Computed values

- glassy InGaZnO4, Ga atom (bonded to 4 O; 3.14 Å from the defect) at an O vacancy (charge 0; the missing O was bonded to 2 Ga and 1 Zn; nearest metals Ga at 1.3 Å, Zn at 1.9 Å, Ga at 2.5 Å, Ga at 3.1 Å and Zn at 3.4 Å): HSE06 on r2SCAN geometries (remark: such values missed their lab check; a learned potential made the glass; the sign means little, as η is near 1) quadrupole interaction constant C_Q of the ⁷¹Ga nucleus 18.2 MHz
- the gas-phase dissociative electron attachment e⁻ + AlMe2(NSi2H6) → AlMe2⁻ + NSi2H6: r2SCAN-D4//ωB97X-D3(BJ) (remark: not checked against measurements) thermodynamic threshold (T = 0 K) 3.95 eV